DFT results

We ran PBE0-D3(BJ)//ωB97X-D3(BJ) on the gas-phase oxygen transfer CoCp(CO) + N2O → CoOCp(CO) + N2 (remark: the same calculation in ωB97M-V missed its lab check on activation energies; part of the path wasn't followed, so the barrier may be higher) and found that its transition-state enthalpy at 298 K (relative to the separated reactants, triplet path, step 2 of 2) is 56.6 kJ/mol.
When MoO2Br2 + BH3 → MoH(O)(BH2O)Br2 (addition, gas phase) is calculated with PW6B95-D3(BJ)//ωB97X-D3(BJ) (remark: not checked against measurements), the transition-state enthalpy at 298 K (relative to the separated reactants, singlet path, step 2 of 2) is -62.5 kJ/mol.